NaSb in P2₁/c by r2SCAN+rVV10 → volumetric mass density 4.12 g/cm^3, formation energy with respect to competing phases -31 meV atom⁻¹, E_coh per atom 2.40 eV atom⁻¹ [measured: density 4.03 g/cm³ (X-ray)]
F₆HfTl₂ in Fm3̄m by r2SCAN+U → volumetric mass density 6.97 g/cm^3, formation energy with respect to competing phases 53 meV atom⁻¹
BaZr(BO3)2 in R-3c by r²SCAN → volumetric mass density 4.37 g/cm^3, formation energy with respect to competing phases -30 meV atom⁻¹, E_coh per atom 6.89 eV atom⁻¹
As₂CsNaSn in I4̄m2 by r2SCAN+rVV10 → volumetric mass density 4.71 g/cm^3, formation energy with respect to competing phases 74 meV atom⁻¹, E_coh per atom 2.75 eV atom⁻¹
Cs2HfZr3O9 in R3m by r²SCAN → volumetric mass density 6.03 g/cm^3, formation energy with respect to competing phases 85 meV atom⁻¹, E_coh per atom 6.60 eV atom⁻¹
BeRu₂Si in Fm3̄m by GGA-PBE → volumetric mass density 8.48 g/cm^3, formation energy with respect to competing phases -95 meV atom⁻¹, E_coh per atom 5.98 eV atom⁻¹, electronic density of states at the Fermi level N(E_F) 0.67 per eV per atom
CaCu₆O₈ in Fm3̄m by r²SCAN → volumetric mass density 4.75 g/cm^3, E_coh per atom 4.25 eV atom⁻¹, electronic density of states at the Fermi level N(E_F) 0.31 per eV per atom
CuIn₂LiSe₄ in I4̄ by r²SCAN → volumetric mass density 5.05 g/cm^3, formation energy with respect to competing phases 4 meV atom⁻¹, E_coh per atom 3.35 eV atom⁻¹
LiLuTe₂ in P3̄m1 by r²SCAN → volumetric mass density 6.53 g/cm^3, formation energy with respect to competing phases 25 meV atom⁻¹, E_coh per atom 4.04 eV atom⁻¹
YNi in Cmcm by r²SCAN → volumetric mass density 6.10 g/cm^3, formation energy with respect to competing phases -41 meV atom⁻¹, E_coh per atom 4.76 eV atom⁻¹, electronic density of states at the Fermi level N(E_F) 0.74 per eV per atom
double perovskite CrO₆OsSr₂ in R3̄ by r²SCAN → volumetric mass density 7.19 g/cm^3, formation energy with respect to competing phases -78 meV atom⁻¹, E_coh per atom 5.65 eV atom⁻¹
CaAlC3 in P6/mmm by r2SCAN+rVV10 → volumetric mass density 2.41 g/cm^3, formation energy with respect to competing phases 74 meV atom⁻¹, E_coh per atom 6.00 eV atom⁻¹, electronic density of states at the Fermi level N(E_F) 0.23 per eV per atom
B₄Ir₃PbRh in P1̄ by GGA-PBE → volumetric mass density 13.07 g/cm^3, formation energy with respect to competing phases 75 meV atom⁻¹, E_coh per atom 6.34 eV atom⁻¹, electronic density of states at the Fermi level N(E_F) 0.33 per eV per atom
CaCr₂MnO₆ in Amm2 by GGA-PBEsol → volumetric mass density 4.20 g/cm^3
CdB2S4 in I-4 by GGA-PBE → volumetric mass density 3.58 g/cm^3, E_coh per atom 4.07 eV atom⁻¹
Ag₂EuSe₄Sn in I222 by r2SCAN+rVV10 → volumetric mass density 6.42 g/cm^3, formation energy with respect to competing phases 34 meV atom⁻¹, E_coh per atom 3.65 eV atom⁻¹